Calculated properties

LDA+SOC gives ZrN in P63/mmc (-1% uniaxial strain along [0001]) a density of states N(E) averaged over approximately EF ± 0.2 eV of 0.355 states/eV per atom and a mean carrier speed at the Fermi energy of 4.628 10⁵ m/s.
LDA gives La2RuAlO6 in P4/mmm, #123 (pressurized to 4 GPa) a density of states N(E) averaged over approximately EF ± 0.2 eV of 0.275 states/eV per atom.